tetragonal Hf1 Pd1 Zn4 (space group P4/mmm, tetragonal), neutral Pd on the Zn site (13-fold site), 24 atoms per supercell, pure elements as reference
functional: SevenNet-l3i5 (machine-learned potential)
remark: doubtful: it relaxed to a cell whose proportions differ from the given one's by over 8%
formation enthalpy: -0.96 eV

monoclinic Ga1 In1 Se3 (space group Cc, monoclinic), neutral Se-site vacancy (next to 1 Ga and 1 In), 30 atoms per supercell, pure elements as reference
functional: PET-OMat-S (machine-learned potential)
formation enthalpy: 1.20 eV